Q: What does HSE06 ΔSCF on r2SCAN+rVV10 geometries give for a surface Zn atom (bonded to 4 O; 2.6 Å below the adsorbate-free surface's top heavy atom) beside the adsorbed product of the step O-H* + O-HfCl3* → (O)2HfCl2* + HCl (earlier: HfCl4 binds at O-H and loses Cl as HCl) on OH-terminated amorphous InGaZnO$_{4}$ (6.9 OH nm⁻²) (surface coverage 0.86 nm⁻²) (remark: its lab check passed, but had no case like this; one small patch, and a learned potential made the glass; the surface is metastable, as it has a lower form; its calibration, in a metal, may not carry over; the product may have lower forms)?
A: The Zn 2p3/2 XPS binding energy referred to the vacuum level of the surface before adsorption and calibrated to a single measured peak is 1026.17 eV.

Q: What does PBEsol ΔSCF on r2SCAN+rVV10 geometries give for a surface Zn atom (bonded to 4 O; 1.3 Å below the adsorbate-free surface's top heavy atom; one of 2 alike) beside reacted EtOH (split into C2H5O (on Zn) and H (on O)) on hydroxylated wurtzite ZnO(0001), with 5.6 bridging OH per nm² (coverage 0.92 per nm²) (remark: the slab has an unscreened polarization field; the slab's own field lowers the top's lines by roughly 0.2 eV against the substrate's; its calibration, in a metal, may not carry over; other products may be lower)?
A: The Zn 2p3/2 XPS binding energy referred to the vacuum level of the surface before adsorption and calibrated to a single measured peak is 1024.64 eV.